DFT results

HSE06 with r2SCAN's spin-orbit shift predicts that a vertical PtTeSe/W0.5Mo0.5S2 heterostructure of monolayers has a calculated lower sheet's gap of 2.05 eV and a calculated upper sheet's gap of 1.13 eV.

HSE06 with r2SCAN's spin-orbit shift predicts that a vertical MoSSe/HfSeS heterostructure of monolayers has a calculated lower sheet's gap of 1.41 eV and a calculated upper sheet's gap of 1.94 eV.